Simulation summary

Within DFT-LDA, In2SnGeSe4 (P2/m) is found to have a formation energy from the elements of -0.37 eV per atom. Within DFT (PBEsol), Ba3La4O9 (R3) is found to have a lowest zone-center optical phonon frequency (negative if imaginary) of 45.60 cm⁻¹, an orientationally averaged electronic relative permittivity εr,∞ of 4.342, an isotropically averaged refractive index n(λ → ∞) of 2.084 and a double refraction (ne − no) of -0.016. Ba2O8I3Br (C2) was studied in DFT (PBEsol), where its direction-averaged hole mass mh (harmonic mean) equals 1.203 m₀ and its highest Gamma-point phonon wavenumber of the calculated cell equals 724.6 cm⁻¹. CsHgInBr6 (P312) was studied in DFT (PBEsol) (remark: without LO-TO splitting), where its top zone-centre optical mode equals 181 cm⁻¹. Within r2SCAN meta-GGA, NaRhTe2 (R-3m) is found to have a lowest zone-center optical phonon frequency (negative if imaginary) of 96.48 cm⁻¹. HgV2O6 (C2/m) was studied in DFT (PBEsol), where its formation energy from the elements equals -1.93 eV per atom. Within MACE-MPA-0 (machine-learned potential), KInSTe (Cc) (remark: without LO-TO splitting) is found to have a top zone-centre optical mode of 306 cm⁻¹. Within HSE06 hybrid DFT, L1₂-ordered Pt3Ag (-1.6% uniaxial strain parallel to [001]) is found to have a Fermi-surface average of vF of 5.507 10⁵ m/s, a strain energy Es of 1.108 meV/atom and a uniaxial stress (tension positive) of -1.473 GPa.